{"formula": "TiNbGe2Si2", "sg": "C2", "case": "+2.25% shear strain between [010] and [100]", "xc": "PET-OMAD-S (machine-learned potential)", "E_strain [meV/atom]": 2.394, "σ_shear [GPa]": 2.278}